Computed values

With r²SCAN, we obtain for ReWCr₁₀ (space group P1̄) an average distance d_avg from Re to the 14 nearest atoms of 2.685 Å.